Task: estimate the PBEsol result for the band of the twist of NH2 bonded to Hf and N (mixed with the rock of NH2 bonded to Hf and N; bend of NH bonded to Hf and N; one mode per cell) at the reacting site after the step O-HfCl3* + N2H4 → O-HfCl2(NHNH2)* + HCl (earlier: HfCl4 binds at O-H and loses Cl as HCl) on hydroxylated α-cristobalite SiO2(101) (single silanols, 4.9 OH/nm²) (1.6 nm² per periodic cell) (remark: such values missed their lab check in r2SCAN+rVV10; the product may have lower forms).
Answer: harmonic wavenumber 1180 cm-1

Q: What does rev-vdW-DF2 give for the band of the antisymmetric Si-Cl stretch of Cl bonded to Si (2 modes per cell) at the reacting site after the step SiHCl3(g) → SiCl3* + H* (at the two atoms of one dimer (bare Si and bare Si)) on pristine Si(001)(2×1) (2.4 nm² per periodic cell) (remark: the product may have lower forms)?
A: The harmonic wavenumber (intensity-weighted mean) is 538 cm-1.